DFT results

At the DFT-HSE06 level, an As vacancy near the interface of Al2O3 on In0.5Ga0.5As(110) (5.0 Å into the In0.5Ga0.5As from interface 1, the upper (110) face of In0.5Ga0.5As against Al2O3, at a site bonded to 2 Ga + 2 In) (remark: one site in one model; a metastable level; includes a wider rearrangement of the stack; this method missed its lab check) shows a trap energy ET − EV for the 0/-1 transition, with respect to the In0.5Ga0.5As valence band of 0.28 eV, an Ec − E(0/-1), In0.5Ga0.5As of 0.24 eV, a thermodynamic charge-state transition energy (0/-1) measured from the valence band top of amorphous Al2O3 of 4.34 eV and a thermodynamic transition level (0/-1), energy below the conduction band minimum of amorphous Al2O3 of 1.10 eV.
According to DFT-HSE06, V_In near the interface of coherently strained In0.5Ga0.5As on InP(001) (5.1 Å into the In0.5Ga0.5As from interface 1, at a site bonded to 4 As) (remark: one site in one model; one charge is only metastable; this method missed its lab check) has a trap energy ET − EV for the -2/-3 transition, with respect to the In0.5Ga0.5As valence band of 0.58 eV, an Ec − E(-2/-3), In0.5Ga0.5As of -0.07 eV, a trap energy ET − EV for the -2/-3 transition, with respect to the InP valence band of 1.05 eV and an Ec − E(-2/-3), InP of 0.28 eV.